First-principles data

Formula & Space group & System & Theory & Ionization energy [eV] \\
\hline
cubic CsKO(110) & F-43m & film thickness 9.3 Å & PBE+D3(BJ) & 2.18 \\
orthorhombic ordered Zr0.5Ti0.5O2(100) & Pmma & film thickness 5.8 Å & DFT (PBEsol) & 6.46 \\